Computed values

BaSrAuGe in R3m / PET-MAD-S 1.6 (machine-learned potential) / mean atomic volume: 38.5 A^3/atom
Al2CO in P-4m2, +1% biaxial strain in the (001) plane / r2SCAN / ε⊥ (normal to the (001) plane): -1.427 %